Computed values

Crystal & Space group & Case & Theory & VBM depth below vacuum [eV] \\
\hline
Al2Ge2O7 & P2/m & (103) surface & r2SCAN & 8.11 \\
cadmium cyanamide (01-12) & R-3m & - & r2SCAN & 5.01 \\
Cu2Ge3O8 (100) & C2/m & - & r2SCAN & 6.21 \\
wurtzite beryllium selenide (11-20) & - & - & r2SCAN & 6.25 \\
Ba2SiTe4 (10-1) & P2_1/m & - & r2SCAN & 4.22 \\
magnesium telluride (100) & P4_2/mnm & - & r2SCAN+rVV10 & 6.20 \\
CN4Zr2 (111) & P2_1/c & - & r2SCAN & 6.10 \\
BaMgSe2 & Pnma & (102) surface & r2SCAN+rVV10 & 4.14 \\